Calculated properties

| formula | symmetry | theory | remark | excess enthalpy over a mechanical mixture of I$\bar{4}$3m K$_3$WS$_4$ and I$\bar{4}$3m Rb$_3$WS$_4$ [meV per atom] |
|---|---|---|---|---|
| WK$_2$RbS$_4$ | I$\bar{4}$2m | LDA | doubtful: the cell and its end members may not have kept one structure | 0.532 |